DFT results

Task: estimate the r²SCAN result for Mn$_3$Co$_4$Ga in No. 139.
Answer: strain at the best match to MgO(001) that keeps its symmetry 5.0 %, smallest cell that fits MgO(001) within 2% 71 Å², strain at the best simple match to MgO(001) that keeps its symmetry 5.0 % and strain at the best simple match to MgO(001) 5.0 %